DFT results

r2SCAN with HSE06 band edges run on Si2ON2 (Cmc21), Ir on Si's site finished: lowest charge state that is stable = -4 e
ωB97M-V//ωB97X-D3(BJ) run on gas-phase dissociative ionization e⁻ + Mg(SMe)2 → Mg(SMe)⁺ + SMe + 2 e⁻ (remark: not checked against measurements) finished: thermochemical threshold Eth(0 K) = 10.21 eV
r2SCAN+rVV10 run on brookite TiO₂(100) (Pbca, free-standing slab, 6 cation layers), Miller indices referred to a 9.2 × 5.4 × 5.1 Å cell, 1 HCl adsorbed per 28 Å² surface cell on each side (remark: not checked against measurements) finished: surface formation energy (mean of both faces, relative to the crystal and free HCl at 0 K) = 0.56 J/m², integral adsorption energy per HCl, starting from the uncovered film (negative for exothermic uptake) = -1.414 eV
ωB97M-V//ωB97X-D3(BJ) run on reactant-side complex in the gas-phase protolytic ligand exchange IrF₆ + (CH₃)₃CNH₂ → Ir((CH₃)₃CNH)F₅ + HF, quartet PES (remark: not checked against measurements; strong spin-orbit coupling is left out) finished: H_rel (298 K, separated reactants as zero) = -122.7 kJ/mol
PBEsol on rescaled r2SCAN geometries run on an extra Cl atom in amorphous WN, mean over cells, without zero-point energy (remark: not checked against measurements; leaves out a cell with no converged saddle; for H in metallic glasses such barriers are mostly above the measured ones; a learned potential made the glass) finished: Ea for permeation from Cl₂(g) per atom = 4.76 eV
HSE06 on r2SCAN geometries run on low-density a-InGaZnO₄ model with ρ = 4.75 g·cm⁻³, In atom (bonded to 4 O; 3.32 Å from the defect) at interstitial H (charge -1; as a hydroxyl; nearest metals In at 2.5 Å, Zn at 2.6 Å, In at 2.8 Å, Zn at 2.8 Å and Zn at 2.8 Å) (remark: such values missed their lab check, which had only other elements; a learned potential made the glass; metals trap two of the electrons, and in HSE06 such forms are almost never as stable as charge +1; includes a lasting rearrangement of the glass) finished: ¹¹⁵In quadrupole coupling C_Q (eQV_zz/h) = 404 MHz
rev-vdW-DF2 on r2SCAN+rVV10 geometries run on lone cesium adatom on suspended monolayer 1H-MoS₂ with one oxygen dopant replacing an S atom of the upper face (remark: the same calculation in r2SCAN+rVV10 missed its lab check) finished: binding energy at the most stable site, relative to the free atom (positive = bound) = 2.34 eV, energy at the top of the pass-through barrier, relative to the atom far from the sheet = 10.68 eV, energy of the most strongly bound site measured from the adatom state on the pristine sheet = -0.50 eV, energy relative to an adatom on the pristine sheet at the transition state for passing through = 12.53 eV
transition-state theory on RPBE//r2SCAN+rVV10 run on bare Si(001)-(2×1) surface with rebonded SB steps, reaction Ge2H6(g) → Ge2H5* + H* (dissociative adsorption) at two neighbouring rebonded atoms at a step's foot (bare Si and bare Si), cell cross-section 4.73 nm² parallel to the surface (remark: r2SCAN+rVV10 missed its lab check on barriers; the steps were kept buckled, though a level form with spins is lower in some methods) finished: common logarithm of the barrier-crossing frequency per free site, in s⁻¹, from the gas at 1 Torr and 800 °C = 0.0, common logarithm of the barrier-crossing frequency per free site, in s⁻¹, from the gas at 1 Torr and 1000 °C = 0.3
HSE06 on r2SCAN geometries run on amorphous InGaZnO_x (In/Ga/Zn molar ratio 5/1/6), O atom (bonded to 1 In and 3 Zn; 3.99 Å from the defect) at interstitial H (charge -1; as a hydroxyl; nearest metals Zn at 2.4 Å, In at 2.6 Å, In at 2.8 Å, In at 2.9 Å and In at 3.1 Å) (remark: such values missed their lab check; a learned potential made the glass; metals trap two of the electrons, and in HSE06 such forms are almost never as stable as charge +1; includes a lasting rearrangement of the glass) finished: ¹⁷O QCC (C_Q) = -1.68 MHz
PBEsol on r2SCAN+rVV10 geometries run on a shorted capacitor of wurtzite Al0.75Y0.25N (0001) between Ta-ended TaN(111) electrodes, 8 cation planes thick, ordered alloy with zigzag chains of the rarer cation, rock-salt TaN strained to fit the film, abrupt single-domain model (remark: not checked against measurements; the electrode is strained by up to 7.8%; an electrode reconstructed) finished: electric field across the film thickness (negative when opposing the polarisation) = 2.1 MV/cm
r2SCAN+rVV10//rev-vdW-DF2 run on AlH₂Cl adsorbed on the Al-terminated Al₃Ta(110) surface (remark: the same calculation in rev-vdW-DF2 missed its lab check on binding energies) finished: free energy of adsorption with harmonic vibrational contributions at 200 °C and 10 Pa = -1.08 eV, free energy of adsorption with harmonic vibrational contributions at 300 °C and 10 Pa = -0.82 eV, free energy of adsorption with harmonic vibrational contributions at 400 °C and 10 Pa = -0.56 eV
a collision-limit estimate on ωB97M(2)//PBE0-D3(BJ) run on gas-phase reaction Mg(iPr)2 → Mg(iPr) + iPr (remark: not checked against measurements) finished: upper-limit estimate of log10(k∞ / s⁻¹) at T = 200 °C = -3.7, upper-limit estimate of log10(k∞ / s⁻¹) at T = 300 °C = 0.3, upper-limit estimate of log10(k∞ / s⁻¹) at T = 400 °C = 3.1
r2SCAN+rVV10 run on wurtzite Al0.67Sc0.33N with Ga on 8.33% of the cation sites, (0001) film at -2% biaxial strain, one quasi-random Al28Sc16Ga4N48 cell (remark: this method missed its lab check) finished: ε∞ perpendicular to c = 5.04, high-frequency dielectric constant parallel to the c axis = 5.25
B2GP-PLYP-D3(BJ)//ωB97X-D3(BJ) run on removal of one fluorine atom from an isolated WF₅Cl molecule to leave WF₄Cl (remark: not checked against measurements) finished: BDE(0 K) = 4.70 eV
scalar-relativistic r2SCAN run on an isolated pair of neutral S and Xe atoms, lowest electronic state found, relative to the separate atoms (remark: not checked against measurements) finished: two-body interaction energy at 1.2 Å separation = 78.17 eV, two-body interaction energy at 1.3 Å separation = 52.75 eV, two-body interaction energy at 1.4 Å separation = 35.03 eV, two-body interaction energy at 1.5 Å separation = 22.91 eV, two-body interaction energy at 1.6 Å separation = 14.77 eV, two-body interaction energy at 1.8 Å separation = 5.836 eV
LDA run on polar orthorhombic (Pca21) HfO₂ with Sc on 12.5% of the cation sites and compensating vacancies on 3.12% of the O sites, single-domain (001) epitaxial film at +2% in-plane biaxial strain, single Hf₂₈Sc₄O₆₂ SQS, 1 ∥ long axis, 3 ∥ polarization defined relative to the fluorite phase (remark: not checked against measurements) finished: stiffness coefficient C44 = 79 GPa, stiffness coefficient C55 = 71 GPa, stiffness coefficient C66 = 101 GPa
PBEsol run on Pca2_1 Hf₀.₅Zr₀.₅O₂:(La,Ge) with 6.25% La and 3.12% Ge on the cation sublattice and 1.56% charge-compensating V_O on the O sublattice, cell and ions relaxed to zero stress, single Zr₁₅Hf₁₄La₂GeO₆₃ SQS cell (remark: not checked against measurements) finished: bulk modulus (Voigt–Reuss–Hill average) = 196 GPa, polycrystalline shear modulus in the Hill approximation = 90 GPa
HISS run on m-hafnium dioxide, substitutional Rh on the Hf site, net magnetization 2 μB (q = +1), 1 μB (q = 0) (remark: the spin is unsure; such values missed their lab check) finished: lattice relaxation energy in charge state +1, starting from the relaxed structure of charge state 0 = 0.86 eV, S (q = +1, from the q = 0 geometry) = 24, effective mode energy in charge state +1, one-dimensional +1/0 configuration coordinate = 28 meV, lattice relaxation energy in charge state 0, starting from the relaxed structure of charge state +1 = 0.98 eV, S (q = 0, from the q = +1 geometry) = 25, effective mode energy in charge state 0, one-dimensional +1/0 configuration coordinate = 32 meV
r2SCAN-D4//ωB97X-D3(BJ) run on O⁻ + SiH₂⁺ ion-pair channel of gas-phase Si(O)H₂ under electron impact (remark: not checked against measurements) finished: thermochemical threshold Eth(0 K) = 13.82 eV
harmonic transition-state theory on rev-vdW-DF2 run on H₂* + Cl* → HCl* + H* on the silicon-terminated (101̄2) surface of TaSi₂ (remark: this method missed its lab check on barriers) finished: log10 k_fwd (s⁻¹ per site, unit coverages) at 200 °C = -1.4, log10 k_fwd (s⁻¹ per site, unit coverages) at 300 °C = 0.5, log10 k_fwd (s⁻¹ per site, unit coverages) at 400 °C = 1.8, log10 kb (s⁻¹ per site, unit coverages) at 300 °C = 9.4
transition-state theory on rev-vdW-DF2//r2SCAN+rVV10 run on non-crystalline SiO₂ with 4.1 surface OH groups per square nanometer, H2 adsorbed on a full inhibitor layer of (diethylamino)trimethylsilane (bound by SiMe3(NEt2) + H* → SiC3H9* + C4H11N; 2.8 per nm²), supercell area 1.45 nm², p_gas = 10 Pa (remark: r2SCAN+rVV10 missed its lab check on layers' densities and losses; one patch of a glass that a learned potential made; the slab has a lower form) finished: log10 of the equilibrium fractional coverage by the intact molecule at 250 °C, ignoring reactions = -6.4
r2SCAN run on amorphous InGaZnO_x (In/Ga/Zn molar ratio 5/1/3), H atom (neighbours In at 1.76 Å (which has 5 O), Ga at 2.04 Å (4 O); nearest O at 2.49 and 2.54 Å) at interstitial H (charge -1; as H on metal; nearest metals In at 1.8 Å, Ga at 2.0 Å, Ga at 2.6 Å, Zn at 2.8 Å and In at 3.4 Å) (remark: such values missed their lab check, which had only other elements; a learned potential made the glass; usually not the lowest form at this charge) finished: ²H quadrupole coupling constant C_Q = 0.063 MHz, electric field gradient asymmetry parameter = 0.20
ωB97M-V//ωB97X-D3(BJ) run on gaseous In(iPr), name: isopropylindium (remark: not checked against measurements) finished: adiabatic electron affinity = 0.22 eV
PBEsol ΔSCF on r2SCAN+rVV10 geometries run on pristine Ru(0001), O atom (in C9H9O3Ru; bonded to C; one of 3 alike) of the adsorbed product of the step Ru(dmbd)(CO)3 → C9H9O3Ru* + H* (Ru(dmbd)(CO)3 dissociates at a C-H bond of one of the diene's methyls; dmbd = 2,3-dimethylbutadiene), coverage 0.99 × 10¹⁴ cm⁻² (remark: not checked against measurements; the product may have lower forms; a charge-transfer final state, so the main line may lie higher) finished: O 1s CLS after adding the surface's pre-adsorption work function (ref. O bonded to C in Ru(dmbd)(CO)₃ gas) = -0.70 eV
PBE0-D4//rev-vdW-DF2 run on solid Ni(C12H28NP2Se2)2 (C12H28NP2Se2 has SMILES CC(C)P(=[Se])(N=P([Se-])(C(C)C)C(C)C)C(C)C), molecular crystal, space group P-1, 2 formula units per primitive cell (remark: the same calculation in rev-vdW-DF2 missed its lab check on differences between like compounds) finished: electronic sublimation energy (no vibrational corrections) = 190.6 kJ/mol, estimated sublimation enthalpy ΔH_sub at 298 K (static ΔE_sub − 2RT) = 185.7 kJ/mol, D4 vdW part of the vibrationless sublimation energy = 206.9 kJ/mol
r2SCAN-D4//ωB97X-D3(BJ) run on gas-phase dissociative ionization e⁻ + RhCp(CO)(PF3) → Rh(CO)(PF3)⁺ + Cp + 2 e⁻ (remark: not checked against measurements) finished: thermochemical threshold Eth(0 K) = 11.46 eV
scalar-relativistic r2SCAN run on pair of neutral Sc and Bi atoms in vacuum, best candidate found for the electronic ground state finished: energy of the next electron configuration found above the lowest at 2 Å separation = 0.34 eV, energy of the next electron configuration found above the lowest at 2.2 Å separation = 0.62 eV, energy of the next electron configuration found above the lowest at 2.4 Å separation = 0.46 eV
r2SCAN run on oxygen vacancy near the interface of (0001)-oriented Al₀.₂₅Ga₀.₇₅N with Al₂O₃, 3.6 Å into amorphous Al₂O₃ from interface 1 (Ga face, (0001), of Al₀.₂₅Ga₀.₇₅N), site bonded to 3 Al, EF at the Al₀.₂₅Ga₀.₇₅N VBM, relative to O₂ molecules (remark: one site in one model; includes a wider rearrangement of the stack; not converged with the cell's size; a lower structure may be missing; not checked against measurements) finished: formation energy of the +2 charge state = 1.57 eV
r2SCAN run on interstitial H in amorphous Ga-Zn oxide (Ga:Zn = 1:5), charge -1, as a hydroxyl whose O is bonded to Zn at 1.97 Å, Zn at 2.06 Å, Zn at 2.36 Å, with the next O 1.88 Å from H (remark: a learned potential made the glass; this method's wavenumbers just missed their lab check) finished: O-H stretching frequency in the harmonic approximation = 3344 1/cm, length of the O–H bond = 0.984 Å, Bader charge on H = 0.61 e
transition-state theory on r2SCAN+rVV10 run on bare TiN(100), reaction [C2H6N]* + Ru(EtCp)(dmpd) → dmpd* + [C2H6N]Ru(EtCp)* (Ru(EtCp)(dmpd) = (2,4-dimethylpentadienyl)(ethylcyclopentadienyl)ruthenium) at a full inhibitor layer of bis(dimethylamino)dimethylsilane (bound by SiMe2(NMe2)2 → SiC4H12N* + C2H6N*; 1.1 per nm²), less one molecule per cell,, 1.78 nm² cell, gas at 10 Pa (remark: not checked against measurements; a structure isn't fully relaxed; from a constrained structure, not a true saddle; its electronic state is in doubt; with estimated vibrations) finished: log10 of the prefactor of the reaction from the adsorbed state in s⁻¹ at 250 °C = 13.6, log10 of the first-order rate constant for reaction of the adsorbed species, in s⁻¹, at 250 °C = -23.7
r2SCAN on r2SCAN+rVV10 geometries run on pristine Co(0001), S atom (in C2H5S; bonded to C, and to 3 Co of the surface) of reacted EtSH (split into C2H5S (on Co) and H (on Co)), coverage 1.19 × 10¹⁴ cm⁻² (remark: other products may be lower) finished: ground-state QTAIM charge of S = -0.48 e, Bader charge of S with the core hole (hole charge included) = -0.42 e, adsorbate Bader electron gain in the core-hole state (overstates charge transfer) = 0.80
detailed balance with unit sticking on optB88-vdW//rev-vdW-DF2 run on adsorbed CH₃NH₂ on the Ru/Si-terminated (110) surface of CsCl-type RuSi (remark: the same calculation in rev-vdW-DF2 missed its lab check on binding energies) finished: log10(kd/s⁻¹) for desorption at 200 °C = 5.4, log10(kd/s⁻¹) for desorption at 300 °C = 7.3, log10(kd/s⁻¹) for desorption at 400 °C = 8.6